DFT results

DFT (r2SCAN) run on Ga4Al4AsSb7 (Cm) finished: a = 14.29 Å, unit-cell edge length b = 4.318 Å, lattice parameter c = 14.92 Å, lattice angle β of the conventional cell = 100.1 deg
DFT (r2SCAN) run on rhombohedral La3Ir2 (R-3), point defect Sr_La (10-fold site), 5.56% Sr finished: a = 8.952 Å, lattice parameter c = 17.42 Å, avg. dopant–NN distance (10 neighbors) = 3.325 Å, volumetric strain based on volume per atom = 0.300 %
DFT (r2SCAN) run on Ag2CuTaTe4 (P-42m), Cd substituting for Cu, 1 in 4 finished: a = 6.392 Å, lattice parameter c = 6.187 Å, avg. dopant–NN distance (4 neighbors) = 2.807 Å, volumetric strain based on volume per atom = 2.435 %
DFT (r2SCAN) run on Sr6Ga5N (R-3c), Fe substituting for Ga (3-fold site), 1 in 10 finished: a = 7.567 Å, lattice parameter c = 40.49 Å, avg. dopant–NN distance (3 neighbors) = 2.579 Å, volumetric strain based on volume per atom = 1.028 %
DFT (r2SCAN) run on SrHfP2 (R3m), Sb substituting for P (6-fold site), 1 in 14 finished: a = 3.909 Å, lattice parameter c = 21.35 Å, avg. dopant–NN distance (6 neighbors) = 2.986 Å, volumetric strain based on volume per atom = 2.317 %
DFT (r2SCAN) run on rhombohedral Mg2YPd4Al (R-3m) finished: a = 4.543 Å, lattice parameter c = 22.71 Å
DFT-PBEsol run on K2MgH4Cr2O10 (P-1) finished: a = 5.672 Å, unit-cell edge length b = 6.383 Å, lattice parameter c = 7.527 Å
DFT (r2SCAN) run on MgLa2Pd3As4 (P-4m2), Ca substituting for Mg, 1 in 4 finished: a = 4.448 Å, lattice parameter c = 10.43 Å, avg. dopant–NN distance (4 neighbors) = 2.787 Å, volumetric strain based on volume per atom = 1.404 %